When intermetallic La2LuSn [P4/mmm] is calculated with r2SCAN meta-GGA, the calculated density is 7.90 g/cm3, the formation energy with respect to competing phases is 92 meV/atom, the cohesive energy is 4.33 eV per atom and the Fermi-level density of states is 0.91 per eV per atom. When intermetallic KAu4Cd2 [I4/mmm] is calculated with r2SCAN meta-GGA, the calculated density is 11.87 g/cm3, the cohesive energy is 2.64 eV per atom and the Fermi-level density of states is 0.217 per eV per atom. We ran r2SCAN meta-GGA on La2N3OTa [I4mm] and found that its net spin moment is 0.0 μB/atom. We ran r2SCAN+rVV10 on Ag5AsCl2S4 [Amm2] and found that its highest value of the Brillouin figure n⁷p²/(ρv) is 1285.1 10⁻⁹ m² s/kg, its pressure dependence of the mean index of refraction d⟨n⟩/dP is 19.17 10⁻³ per GPa and its maximum acousto-optic figure of merit M2 for longitudinal waves is 48.7 10⁻¹⁵ s³/kg. We ran r2SCAN, from the optical spectrum on TiRh3 [Pm-3m] and found that its plasma frequency ωp of the free electrons is 6.19 eV. When skutterudite cobalt triphosphide is calculated with HSE06 hybrid DFT, the computed VBM–CBM gap is 0.0 eV. In the lab, CoP3 (Im-3) shows a band gap of 0.43 eV (skutterudite, 298 K). We ran r2SCAN meta-GGA on HScSi [Cmcm] and found that its ρel-ph (T = 300 K, lowest-resistivity direction) is 13.49 μΩ-cm. We ran r2SCAN+D4 on NO7SbTe [P1] and found that its atomic volume is 14 Å^3/atom. When Re2B3 [P63/mmc] is calculated with r2SCAN meta-GGA, the net spin moment is 0.0 μB/atom. When intermetallic Ta4Mo2ZnSn [Pmmm] is calculated with r2SCAN meta-GGA, the E_f is 0.0 eV per atom. We ran r2SCAN+rVV10 on ScNbTe4 (scandium niobium telluride) [P-3m1] and found that its net spin moment is 0.0 μB/atom. When Hg9O (mercury oxide) [R-3m] is calculated with r2SCAN+rVV10, the atomic volume is 23 Å^3/atom.